Computed values

Formula  Symmetry  Method  Result
SrTa3O6  R3m  OFR2  density of electronic states g(E) within roughly 0.4 eV on either side of the Fermi level 0.407 states/eV per atom
Fe2CoNi  Pmmm  BEEF-vdW  density of electronic states g(E) within roughly 0.4 eV on either side of the Fermi level 1.053 states/eV per atom; spin polarization around the Fermi energy -43.34 %; maximum spin magnetic moment on a single atom 2.558 μB